| compound | space group | theory | remark | hole mass (harmonic mean over directions) [m_e] |
|---|---|---|---|---|
| Al3PAsBi | Imm2 | DFT-PBEsol | doubtful | 0.168 |